Compound, Space group, Case, Method, Lattice thermal conductivity (a) [W/(m K)], Lattice thermal conductivity (b) [W/(m K)], Lattice thermal conductivity (c) [W/(m K)]
Al2BiP, No. 122, at 600 kelvin, r2SCAN+rVV10, 10, 10, 8.6